{"compound": "amorphous InGaZnO4", "system": "Ga atom (bonded to 5 O; 3.88 Å from the defect) at an O vacancy (charge 0; the missing O was bonded to 1 In and 3 Zn; nearest metals In at 1.6 Å, Zn at 1.8 Å, Zn at 2.2 Å, Zn at 2.6 Å and In at 3.2 Å)", "method": "LAK on r²SCAN geometries", "remark": "such values missed their lab check; a learned potential made the glass; the sign means little, as η is near 1", "⁷¹Ga quadrupolar coupling constant C_Q [MHz]": 16.1}
{"compound": "Ru (0001), bare", "system": "reaction HfCpCl3 → C5H4Cl3Hf* + H* (by C-H scission; HfCpCl3 = trichloro(cyclopentadienyl)hafnium) at a full inhibitor layer of acetic acid (bound by AcOH → C2H3O2* + ½ H2; 7.6 per nm²), less one molecule per cell,, cell footprint 1.57 nm²", "method": "r²SCAN+rVV10", "q_B(reacting C, TS) from Bader charge analysis [e]": -0.28, "q_B(reacting H, TS) from Bader charge analysis [e]": -0.01}
{"compound": "gaseous ZnMe2(NH3)⁺", "system": "doublet, cation of: amminedimethylzinc", "method": "ωB97X-D3(BJ)", "ZPVE [eV]": 2.930}
{"compound": "F-43m InP with [C_P] = 1.2×10²¹ cm⁻³ (6.25% of P sites)", "system": "non-SOC calculation, ordered array of charge-neutral dopants, undoped r2SCAN+rVV10 cell parameters", "method": "LAK on r²SCAN geometries", "remark": "not checked against measurements", "Fermi level position below the VBM in a rigid-band model of the undoped host with the same number of holes [eV]": 0.258, "electronic density of states at E_F from the undoped band structure, held rigid with the same number of valence band holes [per eV per cm³]": 7.5e+21}
{"compound": "a free-standing (010) film of 6 cation layers cut from polar orthorhombic (Pca21) Hf0.5Zr0.5O2", "system": "polar axis c, Hf and Zr in alternate planes, with 1 × (O replaced by NH) on each face per 27 Å² cell", "method": "r²SCAN+rVV10", "remark": "not checked against measurements; sensitive to the arrangement of H", "average bond length of 2-fold cation-coordinated NH at the termination with the lower vacuum level [angstrom]": 2.15, "average Bader charge q(NH) at sites with 2 nearest-neighbour cations on the face of lower vacuum level [e]": -1.18, "average bond length d_avg of O coordinated to 2 metal atoms at the surface with lower E_vac [angstrom]": 2.03, "mean Bader charge on O atoms coordinated by 2 cations on the lower-vacuum-level face [e]": -1.28, "average bond length d_avg of O coordinated to 3 metal atoms at the surface with lower E_vac [angstrom]": 2.11, "mean Bader charge on O atoms coordinated by 3 cations on the lower-vacuum-level face [e]": -1.33}
{"compound": "ruthenium aluminide", "space_group": "Pm-3m, #221", "system": "vacancy-assisted Mo migration, Al sublattice, paired with V_Al, rich limits at the elemental references or the onset of spontaneous vacancy formation, other compounds not considered", "method": "PBEsol on r²SCAN geometries", "remark": "the same calculation in r2SCAN missed its lab check; the vacancy wasn't relaxed in its final electronic state; diffusion in real samples may be far faster", "diffusion activation energy at the equilibrium vacancy concentration under Ru-rich conditions [eV]": 6.58, "diffusion activation energy at the equilibrium vacancy concentration under Al-rich conditions [eV]": 7.83}
{"compound": "titanium nitride", "space_group": "Fm-3m, #225", "system": "under (111)[-1-12] shear, all other stress components relaxed", "method": "DFT (r2SCAN)", "remark": "past the first instability in r2SCAN", "strain perpendicular to the slip plane at a shear strain of 17.5% [%]": 2.9, "strain perpendicular to the slip plane at a shear strain of 21% [%]": 4.1, "strain perpendicular to the slip plane at a shear strain of 24.5% [%]": 5.4, "strain perpendicular to the slip plane at a shear strain of 28% [%]": 6.8}
{"compound": "gas-phase reaction BH3(thf) → BH3 + THF", "system": "thf: tetrahydrofuran", "method": "ωB97M-V//PBE0-D3(BJ)", "remark": "this method missed its lab check", "BDE at 298 K [kJ mol⁻¹]": 88.2, "reaction Gibbs free energy at 298 K and 1 bar [kJ mol⁻¹]": 44, "reaction Gibbs free energy at 500 K and 1 bar [kJ mol⁻¹]": 14, "reaction Gibbs free energy at 700 K and 1 bar [kJ mol⁻¹]": -16}